DFT results

zinc-blende AlAs (F4̄3m), O_As-Si_Al associate, q = 0; r2SCAN (remark: such values missed their lab check; one k-point can split like atoms by about 0.3 eV); initial-state As 3d binding-energy shift from the perfect crystal (mean over 3 atoms 3.4 Å from the defect's centre) 0.15 eV; initial-state As 3d binding-energy shift from the perfect crystal (mean over 6 atoms 3.9 Å from the defect's centre) 0.09 eV; initial-state As 3d binding-energy shift from the perfect crystal (mean over 3 atoms 4.6 Å from the defect's centre) -0.05 eV